{"compound": "monoclinic CrKF₃", "method": "DFT (PBE)", "magnetic moment per atom [Bohr magnetons per atom]": 0.00}
{"compound": "Li3PS4", "space_group": "P63mc", "method": "r2SCAN meta-GGA", "magnetic moment per atom [Bohr magnetons per atom]": 0.00}